optB88-vdW//rev-vdW-DF2 gives W(CH2)(CH3)5* → W(CH3)5* + CH2* on W(110) (remark: this method puts whole depositions too far uphill) a reaction energy with each species adsorbed separately of -1.44 eV.